Calculations on the CuInGa₃ (010) surface (space group P2₁/m) (5.8 Å film) with LDA (remark: doubtful: it includes the strain energy of another functional's geometry) yield a surface energy of 0.8 J/m². Calculations on the Cs₂Hg₃Ge₂S₈ (110) surface (space group P1̄) (8.0 Å film) with TM (remark: doubtful: it includes the strain energy of another functional's geometry) yield a surface energy of 0.3 J/m². With r2SCAN+SOC, we obtain for the (10-10) surface of Ti2NSb (space group P63/mmc) (13.9 Å film) (remark: doubtful: it includes the strain energy of another functional's geometry) a surface energy of 2.0 J/m². With SevenNet-0 (machine-learned potential), we obtain for the SrHfPt (100) surface (space group P4/nmm) (4.7 Å film) a surface energy of 0.7 J/m². Calculations on the (110) surface of CsSnS3 (space group P-1) (10.8 Å film) with r²SCAN yield a surface energy of 0.2 J/m². With PET-OMat-S (machine-learned potential), we obtain for the Ni₂AuAgSn₄ (010) surface (space group C2/m) (4.1 Å film) a surface energy of 0.7 J/m². Calculations on the V₇Mo₂ (100) surface (space group C2/m) (9.0 Å film) with r2SCAN+rVV10 yield a surface energy of 3.3 J/m². With PET-OMAD-S (machine-learned potential), we obtain for a (111)-oriented surface of Mg₂C (dimagnesium carbide) (space group Fm3̄m) (18.8 Å film) a surface energy of 0.9 J/m². Calculations on the CrFe₅Al₄ (110) surface (space group P4/mmm) (8.0 Å film) with PBEsol (remark: doubtful) yield a surface energy of 2.5 J/m². Calculations on the (101) surface of Ba2La4As3N2 (space group I4/mmm) (14.3 Å film) with HSE06 (remark: doubtful: it includes the strain energy of another functional's geometry) yield a surface energy of 0.7 J/m². With PET-MAD-S 1.6 (machine-learned potential), we obtain for the (001) surface of Mg2GaAl2 (space group P2/m) (13.8 Å film) (remark: doubtful) a surface energy of 1.0 J/m². With EAM (force field), we obtain for the (101) surface of Pt4PdNi5 (space group P4/mmm) (10.6 Å film) (remark: doubtful: the cells may differ in a second way, such as a distortion that only some of them made, so their differences needn't come from the stated change) a surface energy of 2.4 J/m². With HSE06, we obtain for the Rb₂LaOsO₆ (110) surface (space group Fm3̄m) (12.1 Å film) (remark: doubtful: it includes the strain energy of another functional's geometry) a surface energy of 0.7 J/m². With BEEF-vdW, we obtain for the CaO₃ (100) surface (space group Aea2) (11.3 Å film) (remark: doubtful: it includes the strain energy of another functional's geometry) a surface energy of 0.6 J/m². With r²SCAN, we obtain for the (101) surface of BaScSi (space group P4/nmm) (8.0 Å film) a surface energy of 0.9 J/m². Calculations on the (110) surface of ZrTi4Co (space group P4/mmm) (6.3 Å film) with EAM (force field) yield a surface energy of 1.5 J/m². Calculations on the TiNiP (001) surface (space group Pnma) (13.7 Å film) with WC (remark: doubtful: it includes the strain energy of another functional's geometry) yield a surface energy of 2.6 J/m². Calculations on the (11-20) surface of BaSiF6 (space group R-3m) (3.6 Å film) with HSE06 yield a surface energy of 0.3 J/m². With HSE06, we obtain for the (110) surface of Hf4CuZn3 (space group P4/mmm) (6.8 Å film) (remark: doubtful: it includes the strain energy of another functional's geometry) a surface energy of 1.9 J/m². Calculations on the (100) surface of Pt7Sn3 (space group C2/m) (15.2 Å film) with rMS-RPBEl (remark: doubtful: it includes the strain energy of another functional's geometry) yield a surface energy of 0.9 J/m². Calculations on the Rh₃Si (101) surface (space group I4/mcm) (10.8 Å film) with HSEsol (remark: doubtful: it includes the strain energy of another functional's geometry) yield a surface energy of 2.4 J/m². Calculations on the Ta₄Nb₅ (101̄0) surface (space group P3̄m1) (8.0 Å film) with r2SCAN+SOC (remark: doubtful: it includes the strain energy of another functional's geometry) yield a surface energy of 2.6 J/m². Calculations on the La₃Y₂ (101̄1) surface (space group R3̄m) (9.3 Å film) with r²SCAN yield a surface energy of 1.0 J/m². Calculations on the Ag₅Cu₄ (110) surface (space group I4/mmm) (8.0 Å film) with PBEsol yield a surface energy of 1.3 J/m². With PBEsol, we obtain for the (110) surface of Fe4IrAl5 (space group P4/mmm) (8.2 Å film) a surface energy of 2.3 J/m². With r²SCAN, we obtain for the Ti₅WCo₄ (110) surface (space group P4/mmm) (8.5 Å film) a surface energy of 2.2 J/m². With SevenNet-0 (machine-learned potential), we obtain for the Li₂NbO₃ (010) surface (space group C2/m) (8.8 Å film) a surface energy of 1.4 J/m². With PBEsol, we obtain for the SrAg₃Ga (100) surface (space group I4mm) (9.4 Å film) a surface energy of 0.8 J/m². With optPBE-vdW, we obtain for the Ta₅WC₆ (100) surface (space group C2/m) (14.1 Å film) (remark: doubtful: it includes the strain energy of another functional's geometry) a surface energy of 3.2 J/m². With r2SCAN+D3(BJ), we obtain for the BaMgBiH (100) surface (space group P4/nmm) (7.1 Å film) a surface energy of 0.8 J/m². Calculations on the BaZn₂Si₂ (100) surface (space group I4/mmm) (6.7 Å film) with r2SCAN+SOC yield a surface energy of 0.9 J/m². Calculations on the NiAs-type scandium monotelluride (112̄0) surface (space group P6₃/mmc) (18.2 Å film) with WC (remark: doubtful: it includes the strain energy of another functional's geometry) yield a surface energy of 0.8 J/m².